DFT results

According to r²SCAN, La2Pt6ZnB (R-3m) has a density of states at the Fermi level of 0.28 per eV per atom.

According to r²SCAN, Ba₂Au₃Ga (Fmmm) has a density of states at the Fermi level of 0.66 per eV per atom.